Task: estimate the r2SCAN molecular dynamics result for the recoil ejection of HfS from the surface of reconstructed m-HfO2(001) (initially bare) with 11.4 O→S substitutions per nm² (kick along the outward normal to the group HfS as a whole with ligands that it shared with its neighbours, which has 2 Hf-O, 4 Hf-S and 2 S-Hf bonds to the surface and whose Hf lies 1.36 Å below the highest atom, 1.06 nm² cell at 0 K) (remark: not checked against measurements; it probably has to squeeze past another atom; a weaker kick sends it skimming sideways, and might free it in the end; the threshold for a recoil of one of its atoms alone could be quite different).
Answer: energy threshold for recoil-induced ejection (E_thr) 19.0 eV and threshold recoil energy as a multiple of the removal energy without relaxation 1.22